DFT results

formula, case, method, remark, "Be segregation energy relative to the film center, negative when favorable [eV per Be]"
a free-standing (100) film of 6 cation layers cut from polar orthorhombic (Pca21) Hf0.5Zr0.5O2, "polar axis c, Hf and Zr in alternate planes, 1×2 cell, bare, doped with 1 Be for Hf and 1 O vacancy per 51 Å² cell, dopants in the second cation layer at the face with the lower vacuum level before doping", LDA on r2SCAN+rVV10 geometries, the same calculation in r2SCAN+rVV10 missed its lab check; the doped film is only metastable; the doped film is only metastable with the dopants in the middle; includes a rearrangement of a face with the dopants in the middle, -1.791